Computed values

r2SCAN+rVV10 gives Bi$_2$Be$_2$SiO$_7$ (P$\bar{4}$2$_1$m) a volume of 11.4 Å³ per atom.
DFT (r2SCAN) gives Cs$_2$Ba$_4$Sc$_{20}$Hf$_2$Ge$_6$N$_{17}$ (Immm) a ΔE$_f$ of -1.59 eV atom⁻¹.